{"formula": "In3GaO6", "sg": "R3", "case": "W-for-In substitution (W_{In}) (site 3 of 3), sublattice concentration 1/12", "xc": "PBEsol", "a-axis lattice constant [Å]": 5.398, "c lattice constant [Å]": 14.18, "relative change in volume per atom [%]": 0.832}